Simulation summary

orthorhombic Hg4CdSeTe4 (space group Imm2)
functional: DFT (PBEsol)
bulk modulus: 43 GPa

monoclinic hafnium niobium cobalt silicide (HfNbCoSi2) (space group C2/m), (010) facet, 5.7 Å thick
functional: r2SCAN meta-GGA
mean distance to the nearest neighbour: 2.383 Å
distance between the film's outermost nuclei: 4.200 Å
shortest distance between two atoms: 2.119 Å